Calculated properties

nickel substituted for aluminum at the coincidence interface of RhAl(110) and oxygen-terminated alpha-quartz SiO2(0001), 1.25 nm² of interface per solute atom, surface cell ratio 10:6, relative rotation 0°, residual SiO2 strain 0.9% / -1.1% / RPBE (remark: not checked against measurements; an idealized interface, with no sites tried inside the SiO2; the partner has distorted) / minimum segregation energy over all sites, relative to a substitutional site in bulk RhAl (negative if bound) 0.65 eV
Nb substituting for Rh at the Σ3 (111)[1-10] symmetric tilt grain boundary in CsCl-type RhAl, one solute atom per 0.61 nm² / r2SCAN (remark: not checked against measurements) / minimum segregation energy over all sites, relative to a substitutional site in bulk RhAl (negative if bound) -1.62 eV